Simulation summary

We ran LDA on ordered Al₀.₂₅In₀.₇₅Se in P1, No. 1 and found that its calculated band gap is 1.05 eV.
We ran r²SCAN on Ga₃Al₃As₄P₂ in P1, No. 1 and found that its calculated band gap is 1.78 eV.
We ran r²SCAN on ordered Si₀.₅Sn₀.₃₇₅Ge₀.₁₂₅ in P4̄3m, No. 215 and found that its calculated band gap is 0.21 eV.
When the (100) surface of FeCo₄ in C2/m, No. 12 (t_film = 3.6 Å) is calculated with GGA-PBE, the calculated band gap is 0.00 eV.